DFT results

According to TPSS, cubic Hf-Pt-Ni-Al compound HfPtNiAl [F-43m] has a volume per atom of 15 Å3/atom. According to LDA, AlB [R-3m] has a volume per atom of 10 Å3/atom.